With ωB97M-V//r2SCAN+rVV10, we obtain for the etch step (*O)2(*S)SiF + HF(g) + H2O(g) → (*O)(*S)SiF2 + *OH + H2O(g) (HF breaking the Si-O back bond, with H2O as the proton's relay; S in place of one of the site's O neighbours) on α-cristobalite SiO2(101) with 4.9 single silanols per nm² (1.63 nm² cell) (remark: r2SCAN+rVV10 missed its lab check on barriers) an activation barrier (from the adsorbed state) of 1.18 eV, a transition-state energy (relative to the separated reactants) of 0.05 eV and a reverse barrier (from the adsorbed products) of 0.34 eV.
Calculations on the dissociation of adsorbed CH₃CH(CH₃)C(CH₃)CH₃ into adsorbed CH₃C(CH₃)C(CH₃)CH₃ and H on Ru(101̄5) with rev-vdW-DF2 (remark: this method missed its lab check) yield an activation barrier from the adsorbed reactant of 0.04 eV.
With HSE06 on r2SCAN geometries, we obtain for an O atom (bonded to 3 In and 1 Ga; 2.72 Å from the defect) at an O vacancy holding one H (charge -1; as H on metal; the missing O was bonded to 2 In and 2 Zn; nearest metals Zn at 1.8 Å, In at 2.1 Å, Zn at 2.1 Å, In at 2.4 Å and Ga at 3.3 Å) in amorphous InGaZnO4 (cooled at 270 K/ps) (remark: such values missed their lab check; a learned potential made the glass; it may ionize in a larger cell; metals trap two of the electrons, and in HSE06 such forms are almost never as stable as charge +1) a quadrupole coupling C_Q of ¹⁷O of 2.59 MHz.
Calculations on the Cᵢ defect in cubic Al₂Au in #225 with DFT-r2SCAN yield a relaxation volume (192-site supercell) of 11.1 Å³, a distance from the defect atom to the nearest Al atom of 2.03 Å and a Bader charge of the C defect atom of -2.56 e.
With DFT-PBEsol, we obtain for one Bi adatom on the clean monoclinic HfO₂(1̄11) surface (unreacted on the surface) (remark: the same calculation in r2SCAN+rVV10 missed its lab check) a binding energy against the free atom (positive if bound) of 1.05 eV.